Calculated properties

tetragonal GeSi5 [No. 119], Al replacing Si (site 2 of 3), 1 of 25 replaced by LAK => calculated widest gap near the Fermi level 1.039 eV, calculated gap between filled and empty levels 0.000 eV
trigonal Al2Ta3Ti3C4 [No. 156] by PET-OMAD-S (machine-learned potential) => energy of formation -0.75 eV/atom
zinc blende MgSe, (1 1 0) surface plane, d_slab = 10.5 Å by r²SCAN => calculated band gap 3.31 eV; vs experiment: bulk MgSe (zinc blende, F-43m): band gap = 4.05 eV (300 K)
GaTe, sheet by LDA => electron affinity 4.27 eV
trigonal ordered Ge0.875Si0.125 [No. 156], neutral Si monovacancy, periodic cell with 32 atoms by r²SCAN => net spin moment of the cell 0.000 μB, largest spin moment on one atom 0.000 μB
monoclinic Ni2Pt2Co3Mn [No. 12] by revPBE (remark: doubtful: it includes the strain energy of another functional's geometry) => energy of mixing from Co2PtNi and Mn2PtNi in the Cmmm structure -12.70 meV/atom
tetragonal HfO2 [No. 137], Ta replacing Hf, (001)-oriented, in-plane biaxial strain of -2%, 1 of 8 sites doped by GGA-PBE => net spin moment of the cell 1 μB, largest spin moment on one atom 0.698 μB
orthorhombic Ga5In2P7 [No. 44] by GGA-PBEsol => lattice constant a 3.928 Å, lattice constant b 27.63 Å, lattice constant c 5.549 Å
tetragonal Ta2TiN3 [No. 139] by vdW-DF-cx => calculated band gap 0.00 eV
rhombohedral ZnSiAsSb [No. 160] by GGA-PBEsol => calculated band gap 0.00 eV
hexagonal SnO2 [No. 186], 2D sheet, layer count 5 by HSE06@PBE => calculated band gap 3.41 eV; vs experiment: bulk SnO2 (rutile, P42/mnm): band gap = 3.7 eV
Al3P2As [Pmn21], (100) surface, 7.9 Å film by GGA-PBE => ionization energy 5.63 eV